DFT results

Compound, Symmetry, System, Method, Remark, Result
Ir, No. 225, "free-standing (100) nanofilm (thickness 1.16 nm), slab of 6 atomic layers, ordered F adlayer (6.7 atoms/nm²) on the top surface, 300 K, transport along [011]", PBEsol + non-self-consistent spin-orbit coupling on rescaled r2SCAN geometries, not checked against measurements, G_ball/W (ΔE_F = -0.2 eV) 18.4 G₀/nm; G_ball/W (ΔE_F = -0.1 eV) 17.0 G₀/nm; G_ball/W (ΔE_F = +0.1 eV) 16.3 G₀/nm; G_ball/W (ΔE_F = +0.2 eV) 16.3 G₀/nm
Mo, No. 229, "free-standing (110) nanofilm (thickness 2.9 nm), slab of 13 atomic layers, ordered H adlayer (7.1 atoms/nm²) on the top surface, 300 K, transport along [1-1-1]", RPBE on rescaled r2SCAN geometries, not checked against measurements, G_ball/W (ΔE_F = -0.2 eV) 39.4 G₀/nm; G_ball/W (ΔE_F = -0.1 eV) 41.2 G₀/nm; G_ball/W (ΔE_F = +0.1 eV) 45.1 G₀/nm; G_ball/W (ΔE_F = +0.2 eV) 48.8 G₀/nm
AlRu, No. 221, "free-standing (111) nanofilm (thickness 0.78 nm), 9 atomic layers thick, Al-terminated top and bottom, top side covered with 6.5 ordered Cl adatoms per nm², current in the [1-21] direction at 300 K", PBEsol on rescaled r2SCAN geometries, not checked against measurements, ballistic-limit G/W 5.12 G₀/nm; ballistic conductance per unit area 0.513 ×10¹⁵ S/m²; area-normalized ballistic conductance relative to bulk 0.373; σ/σ_bulk in the constant relaxation time approximation with τ = τ_bulk 0.200; ballistic conductance normalised by that of the bare film for the same transport direction 0.958
NiSi, Pnma, "free-standing 0.77 nm thick (100) film, 12 atomic layers, both faces Si-terminated and cut 0.87 Å above the next Ni layer, with 5.4 Cl atoms/nm² adsorbed in an ordered layer on the top face, 300 K, current along [010]", PBEsol on rescaled r2SCAN geometries, not checked against measurements, ballistic-limit G/W 5.67 G₀/nm; ballistic conductance per unit area 0.574 ×10¹⁵ S/m²; area-normalized ballistic conductance relative to bulk 0.994; σ/σ_bulk in the constant relaxation time approximation with τ = τ_bulk 0.603; ballistic conductance normalised by that of the bare film for the same transport direction 0.869